DFT results

rhombohedral MgSiSe3 (R-3, rhombohedral) was studied in DFT-PBEsol (remark: doubtful), where its static dielectric constant ε0 equals 17.7.
Within DFT-PBEsol, tetragonal ordered Zr2In0.5Ga0.5 (I422, tetragonal) is found to have a bulk modulus B0 of 109 GPa.